RPBE run on O at the Σ11 (113)[1-10] symmetric tilt grain boundary in fcc Cu, 1.18 solute atoms per nm² (remark: the same calculation in r2SCAN missed its lab check) finished: energy change on moving the solute from its most stable bulk Cu site to the most stable segregation site (negative if bound) = -0.58 eV